Simulation summary

Task: estimate the r2SCAN+rVV10//rev-vdW-DF2 result for the decomposition of *Mo(C6H6)2 to *Mo(C6H6) and *C6H6 on NH-modified Mo(110) (NH coverage 9.1 nm⁻²) (in-plane cell area 1.75 nm²) (remark: the same calculation in rev-vdW-DF2 missed its lab check on clean surfaces' barriers; the layer rearranges into a higher form than its reference, and a lower one may exist; the layer has a lower arrangement that the search missed; the barrier may be too high, as the path starts above the reactants' lowest state; the saddle has no imaginary mode on a rigid slab; DFT didn't follow the whole path).
Answer: activation energy from the adsorbed reactant 1.22 eV